DFT results

## AlGe4Ni3Y2 (No. 115)
BEEF-vdW results
remark: doubtful: it includes the strain energy of another functional's geometry
formation energy: -0.6 eV per atom

## AlIn2N3 (No. 156)
PET-MAD-S 1.6 (machine-learned potential) results
volume: 14 Å³ per atom

## BiLa2SbY (No. 26)
PET-MAD-S 1.6 (machine-learned potential) results
lowest optical phonon at the zone centre (negative if imaginary): 57.34 cm⁻¹

## Y2ZnIn (Amm2)
PET-MAD-S 1.6 (machine-learned potential) results
volume: 26 Å³ per atom